Simulation summary

- wurtzite ZnO with Mg on 8.33% of the cation sites, stress-free, one quasi-random Zn44Mg4O48 cell: HSE06 (remark: this method missed its lab check) calculated electronic band gap (counting any defect levels) 2.72 eV